We ran ωB97X-D3(BJ) on the protolysis reaction RhCl3(g) + CH3C(O)OH(g) → Rh(CH3C(O)O)Cl2(g) + HCl(g) (remark: a ground state's spin is unsure) and found that its Rh–Cl bond distance (reacting bond, first reactant) is 2.16 Å, its MBO(Rh–Cl) for the reacting bond in the first reactant is 1.09 and its Hirshfeld atomic charge on rhodium in reactant 1 is 0.47 e.
We ran ωB97X-D3(BJ) on the activated complex of the gas-phase ligand exchange RhCl3 + SiH3N(CH3)2 → Rh(N(CH3)2)Cl2 + SiH3Cl (on the triplet surface) and found that its r(Rh–Cl) for the bond being broken is 2.52 Å, its breaking-bond Rh-Cl MBO is 0.51, its r(Si–N) for the bond being broken is 2.34 Å, its breaking-bond Si-N MBO is 0.29, its Rh···N separation in the nascent bond is 1.93 Å and its Mayer bond order of the incipient Rh···N bond is 0.86.
We ran ωB97X-D3(BJ) on the saddle point for the gas-phase RhCl3 + SiH2Cl2 → RhHCl2 + SiHCl3 ligand-exchange reaction (on the triplet surface) and found that its r(Rh–Cl) for the bond being broken is 2.34 Å, its breaking-bond Rh-Cl MBO is 0.63, its r(Si–H) for the bond being broken is 2.32 Å, its breaking-bond Si-H MBO is 0.07, its Rh···H separation in the nascent bond is 1.52 Å and its Mayer bond order of the incipient Rh···H bond is 0.84.
When the gas-phase ligand exchange Rh(acac)(cod) + AlCl3 → Rh(cod)Cl + Al(acac)Cl2 (acac: acetylacetonate, cod: 1,5-cyclooctadiene) is calculated with ωB97X-D3(BJ), the r_Rh–Cl (new bond in product 1) is 2.27 Å, the MBO of the newly formed Rh–Cl bond in product 1 is 0.83, the first product's Hirshfeld charge on rhodium is 0.36 e, the r(Al–O) for the bond formed in the second product is 1.80 Å, the MBO of the newly formed Al–O bond in product 2 is 1.56 and the partial atomic charge of aluminum in the second product (Hirshfeld method) is 0.47 e.